Computed values

Q: What does r²SCAN give for InAu4Sc2Ca (R-3m, #166)?
A: The resistivity–mean free path product along the worst axis is 24.2 ×10⁻¹⁶ Ω m².

Task: estimate the r²SCAN result for Sc4GeSiC (Cmcm, #63).
Answer: resistivity–mean free path product along the worst axis 147 ×10⁻¹⁶ Ω m²

Q: What does r²SCAN give for TiIn2 (Cmmm)?
A: The resistivity–mean free path product along the worst axis is 28.6 ×10⁻¹⁶ Ω m².

Q: What does r²SCAN give for Pd5V (Cmmm, #65)?
A: The resistivity–mean free path product along the worst axis is 19.6 ×10⁻¹⁶ Ω m².

Task: estimate the r²SCAN result for AlNi2Nb2 (Cmmm, #65).
Answer: resistivity–mean free path product along the worst axis 22.6 ×10⁻¹⁶ Ω m²

Q: What does r²SCAN give for Sn3Ba2Ge2 (C2/m, #12)?
A: The resistivity–mean free path product along the worst axis is 105 ×10⁻¹⁶ Ω m².

Q: What does r²SCAN give for Pt2Fe3 (I4/mmm, #139)?
A: The resistivity–mean free path product along the worst axis is 18.7 ×10⁻¹⁶ Ω m² and the degree of transport spin polarisation is 66 %.

Q: What does r²SCAN give for Sn2Pt2Ca (P4/nmm, #129)?
A: The resistivity–mean free path product along the worst axis is 43.8 ×10⁻¹⁶ Ω m².

Task: estimate the r²SCAN result for Zn3NiCa3 (C2/m, #12).
Answer: resistivity–mean free path product along the worst axis 30.0 ×10⁻¹⁶ Ω m²

Task: estimate the r²SCAN result for NiLa (Cmcm, #63).
Answer: resistivity–mean free path product along the worst axis 21.0 ×10⁻¹⁶ Ω m²

Q: What does r²SCAN give for ZnRhNiZr (I-4m2, #119)?
A: The resistivity–mean free path product along the worst axis is 42.8 ×10⁻¹⁶ Ω m².

Q: What does r²SCAN give for CdSr3Li (Cmcm, #63)?
A: The resistivity–mean free path product along the worst axis is 26.2 ×10⁻¹⁶ Ω m².